Calculated properties

Formula; Space group; Functional; Remark; Absorption threshold for vertical transitions at α = 1 μm⁻¹ [eV]; Calculated onset–gap separation (E_onset − E_gap) [eV]; Absorption threshold for vertical transitions at α = 10 μm⁻¹ [eV]; 589 nm absorption coefficient due to k-conserving transitions [per μm]; Ideal solar cell efficiency for a 0.5 μm thick absorber with direct absorption only [%]
triclinic C8H8Br2CdN2S2; P-1, triclinic; r²SCAN+rVV10 shifted to the HSE06 gap; -; 3.83; 0.06; 4.40; 0.00; 0.2
tetragonal Ta9O21(PO4); I-4, tetragonal; r²SCAN shifted to the HSE06 gap; -; 4.79; 0.44; 5.26; 0.00; 0.0
monoclinic Na5ReO6; C2/m, monoclinic; r²SCAN shifted to the HSE06 gap; -; 3.90; 0.17; 4.22; 0.00; 0.1
Sr2TeBrCl; C2/m; r²SCAN+rVV10 shifted to the HSE06 gap; -; 3.94; 0.22; 4.18; 0.00; 0.1
C2H30MgO18S2; R-3; r²SCAN+rVV10 shifted to the HSE06 gap; -; 7.87; 0.62; 8.82; 0.00; 0.0
monoclinic C8H22N2O7; P21, monoclinic; r²SCAN+rVV10 shifted to the HSE06 gap; -; 6.50; 0.01; 6.56; 0.00; 0.0
rhombohedral KMgP3O9; R3, rhombohedral; r²SCAN shifted to the HSE06 gap; -; 8.39; 0.88; 9.23; 0.00; 0.0
triclinic C25H24AgN8O3P; P1, triclinic; r²SCAN+rVV10 shifted to the HSE06 gap; -; 4.52; 0.03; 4.52; 0.00; 0.0
monoclinic C7H5N; Pc, monoclinic; r²SCAN+rVV10 shifted to the HSE06 gap; -; 4.59; 0.14; 4.71; 0.00; 0.0
orthorhombic Ga2MoO4(SeO3)2; Pnma, orthorhombic; r²SCAN shifted to the HSE06 gap; -; 4.98; 0.03; 5.42; 0.00; 0.0
struvite-type TlMgAsO4·6H2O; -; r²SCAN shifted to the HSE06 gap+SOC; -; 5.82; 0.10; 5.87; 0.00; 0.0
tetragonal Ca4Al6CrO16; I-4, tetragonal; r²SCAN shifted to the HSE06 gap; -; 4.44; 0.17; 4.72; 0.00; 0.0
Dy3GaS6; Cmc21; r²SCAN shifted to the HSE06 gap; 4f levels left out; 3.29; 0.26; 3.87; 0.00; 2.3
rhombohedral Li2PaNpO6; R-3, rhombohedral; r²SCAN shifted to the HSE06 gap; -; 3.17; 0.25; 5.05; 0.00; 2.4
Rb2KErCl6; P21/c; r²SCAN+rVV10 shifted to the HSE06 gap; 4f levels left out; 6.99; 0.08; 7.09; 0.00; 0.0
C16H10F4O2S2; C2/c; r²SCAN+rVV10 shifted to the HSE06 gap; -; 3.55; 0.02; 3.72; 0.00; 1.1
Tl3GeF7; Cm; r²SCAN+rVV10 shifted to the HSE06 gap; -; 4.76; 0.53; 4.85; 0.00; 0.0
monoclinic C13H19NO; Cc, monoclinic; r²SCAN+rVV10 shifted to the HSE06 gap; -; 5.74; 0.02; 5.95; 0.00; 0.0
monoclinic TlBiF4; P21/m, monoclinic; r²SCAN shifted to the HSE06 gap+SOC; -; 4.73; 0.50; 4.73; 0.00; 0.0
monoclinic Ca2PbHfO6; P21/c, monoclinic; r²SCAN shifted to the HSE06 gap; -; 4.39; 0.48; 4.53; 0.00; 0.0
monoclinic Sr2BiAuO6; C2/m, monoclinic; r²SCAN shifted to the HSE06 gap; -; 3.43; 0.48; 3.94; 0.00; 1.8
monoclinic Cs2H2Po; C2/c, monoclinic; r²SCAN+rVV10 shifted to the HSE06 gap; -; 3.48; 0.28; 3.66; 0.00; 1.3
Cs2HfBr4F2; I4/mmm; r²SCAN+rVV10 shifted to the HSE06 gap; -; 4.81; 0.29; 4.92; 0.00; 0.0
monoclinic Li4TiTe3O12; P2, monoclinic; r²SCAN shifted to the HSE06 gap; -; 3.40; 0.20; 3.79; 0.00; 1.6